Task: estimate the r2SCAN result for Nb$_{Ni}$ in cubic nickel disilicide (NiSi$_2$) (Fm$\bar{3}$m, No. 225).
Answer: partial charge on niobium from Bader analysis 0.54 e, μ(Nb) 0.58 Bohr magnetons, defect relaxation volume 15.8 Å^3 and closest Nb-Si contact 2.49 Å